DFT results

With r2SCAN+rVV10, we obtain for the reaction NH3 → NH2* + H* (dissociative adsorption) on pristine Nb(110) surface (surface cell area 1.23 nm²) a d(H–N) at the TS (bond cleaved) of 1.30 angstrom and a lower bound on the imaginary frequency of the transition state of 1214 1/cm.